Computed values

When a surface Hf atom (bonded to 6 O, and to N of the adsorbate; 3.2 Å below the adsorbate-free surface's top heavy atom) beside intact adsorbed SiH3(NEt2) on amorphous HfO2 with 6.7 OH per nm² (coverage 0.84 per nm²) is calculated with r2SCAN on r2SCAN+rVV10 geometries (remark: one small patch, and a learned potential made the glass), the Bader atomic charge q(Hf) in the electronic ground state is 2.62 e and the final-state Bader charge of Hf, including the core-hole charge is 2.75 e.